Calculated properties

| crystal | symmetry | case | theory | remark | result |
|---|---|---|---|---|---|
| C2N2O6S2 | C2/c | at 3 GPa | rVV10 | - | volume 11.5 Å3/atom |
| tetragonal Ir$_{2}$RhCo$_{4}$Ni | P4/mmm, No. 123 | - | DFT-HSE06 | doubtful: it includes the strain energy of another functional's geometry | heat of formation -0.01 eV atom⁻¹ |